Cu2CdSnSeTe3 (space group #8), ε_[010] = -1.5%, uniaxial | DFT-r2SCAN | longest distance from Se to its first shell of neighbours 2.681 Å | mean transverse strain 0.459 %
Ba2MgCd3Sb4 (space group #21) | DFT-r2SCAN | density 5.992 g/cm³ | mean distance to the nearest neighbour 3.078 Å | lattice constant a 6.442 Å | lattice constant b 15.01 Å | lattice constant c 6.441 Å | mean distance from Mg to its 8 nearest neighbours 3.062 Å
Be2Zn2STe3 (space group P-4m2) | MACE-MPA-0 (machine-learned potential) (remark: without LO-TO splitting) | top optical phonon 473 cm-1
Ba2Cd2In (space group #71) | DFT-HSE06 | volume 35 Å³/atom
TiPt2Se5Te (space group #8) | r²SCAN+D3(BJ) | lattice constant a 6.269 Å | lattice constant b 10.96 Å | lattice constant c 6.402 Å | density 7.627 g/cm³ | mean distance to the nearest neighbour 2.509 Å | β of the conventional cell 108.1 °
BaCaPdCd (space group R3m) | MACE-MPA-0 (machine-learned potential) | lowest optical phonon at the zone centre (negative if imaginary) 51.84 cm⁻¹
Al7P4Sb3 (space group R3m) | DFT-r2SCAN (remark: without LO-TO splitting) | top optical phonon 457 cm-1
Ba4SiGeO8 (space group #31) | PET-OMat-S (machine-learned potential) | volume 17 Å³/atom
CdZn7O8 (space group P3m1) | DFT-PBEsol | energy of formation -1.4 eV/atom
LuAuOSe (space group Cmme) | DFT-HSE06 | lowest optical phonon at the zone centre (negative if imaginary) 24.82 cm⁻¹
MgPt5 (space group Cmmm), +1.5% uniaxial strain along [100], other dimensions held | PET-OMAD-S (machine-learned potential) | lowest optical phonon at the zone centre (negative if imaginary) 86.45 cm⁻¹
Hg2Zn3S3Te2 (space group R3m) | Stillinger-Weber (force field) | elastic constant C44 22.19 GPa | Poisson's ratio (Hill average) 0.354 | longitudinal speed of sound in a polycrystal 4.348 km/s | transverse speed of sound in a polycrystal 2.065 km/s | elastic Debye temperature 236.7 K
ZrZn3 (space group #194) | rMS-RPBEl | density of states within about 0.2 eV of the Fermi level 0.407 states/eV per atom
DyZr2N3 (space group #164) | DFT-HSE06 | calculated band gap 0.0 eV
Zr2Ru (space group P-3m1) | DFT-HSE06 (remark: without LO-TO splitting) | top optical phonon 220 cm-1
211 MAX phase vanadium aluminium carbide, -1% (11-20) biaxial strain | DFT-r2SCAN | lattice constant c 12.98 Å | density 5.017 g/cm³ | mean distance to the nearest neighbour 2.172 Å | shortest distance from Al to its first shell of neighbours 2.701 Å | longest distance from Al to its first shell of neighbours 2.903 Å | strain normal to the (11-20) plane 0.574 %; vs measured: unstrained V2AlC (211 MAX phase, P63/mmc): density = 4.82 g/cm³ (theoretical density from lattice parameters); unstrained V2AlC (MAX phase, P63/mmc): a = 2.91, c = 13.19 Å